O (P41212), at 4 GPa | PBEsol+D3 | volume per atom 12.6 Å3/atom
Y3TaO7 (Cmcm, no. 63), biaxially strained by -3% in the (010) plane | hybrid DFT (HSE06) | calculated electronic band gap 4.93 eV
La4Zr3TiBi2Sb2 (C2) | PET-OMat-S (machine-learned potential) | lowest zone-center optical phonon frequency (negative if imaginary) 56.17 cm-1
TaPt3Se8 (C2/m, no. 12) | HSE03 | calculated electronic band gap 0.00 eV
FeCoNi6B4 (Amm2) | DFT (PBEsol) | calculated electronic band gap 0.00 eV
RbLiHgTe2 (I-4m2) | hybrid DFT (HSE06) | volume per atom 32.7 Å3/atom
Ag2WBr6 (R-3), +1.5% biaxial strain in the (0001) plane, other dimensions held | rev-vdW-DF2 | total energy per atom referenced to zero strain 1.878 meV atom⁻¹ | mean biaxial stress (tension positive) 0.852 GPa
FeCu12In3 (P4/mmm, no. 123) | DFT (PBEsol) | N(E) within ~0.4 eV of E_F 0.447 states/eV per atom | spin polarisation near the Fermi level -34.05 % | maximum atom-resolved spin moment 2.580 Bohr magnetons
K2Cu2TiSe4 (C222, no. 21) | B3PW91 | optical absorption threshold at 10 per micron 3.229 eV | R at 589 nm 18.48 % | n at 589 nm 2.508 | extinction coefficient k at 589 nm 0.000 | n at 193 nm 2.436 | extinction coefficient k at 193 nm 1.274
IrB2 (Pmmn, no. 59), P = 15 GPa | PET-OMat-S (machine-learned potential) | volume per atom 9.0 Å3/atom
Hf3Ti3CoSb2 (P-62m, no. 189) | DFT (r2SCAN) | B_0 130 GPa
ScGeIO6 (P312, no. 149) | DFT (PBEsol) | lowest zone-center optical phonon frequency (negative if imaginary) -35.12 cm-1
Fe3Si2 (R-3m, no. 166) | DFT (PBEsol) | volume per atom 12.1 Å3/atom
NaAlSiTe4 (I-4, no. 82) | vdW-DF2 | formation energy per atom -0.46 eV/atom
Cu4AuIn (C2/m, no. 12) | vdW-DF-C09 | calculated electronic band gap 0.00 eV
Cu2ZnGeSTe3 (Cm, no. 8), biaxially strained by -2.4% in the (001) plane | DFT (PBEsol) | volume per atom 23.8 Å3/atom
triclinic tetrathiafulvalene (C6H4S4), P = 4.5 GPa | MVS | calculated lowest direct bandgap 1.553 eV
ScInAlN3 (P3m1, no. 156), uniaxial strain ε = -2.4% along [0001] | DFT (r2SCAN) | calculated lowest direct bandgap 1.405 eV
PbZnSeTe (P2/m, no. 10) | DFT (r2SCAN) | formation energy per atom -0.42 eV/atom
Sc6O3N2 (C2/m, no. 12) | hybrid DFT (HSE06) | calculated electronic band gap 0.00 eV
SnMg2S3 (P3m1, no. 156) | HLE17 | electron effective mass m* 0.90 m0
LaIrInGa4 (P4/mmm, no. 123) | DFT (PBEsol) | N(E) within ~0.2 eV of E_F 0.323 states/eV per atom
Pd7Ge (Fm-3m, no. 225) | optPBE-vdW | formation energy per atom -0.18 eV/atom
La2RhIn4Pb2 (I4/mmm, no. 139), using the La2RhIn4Ge2 cell parameters | r2SCAN+rVV10 | N(E) within ~0.2 eV of E_F 0.339 states/eV per atom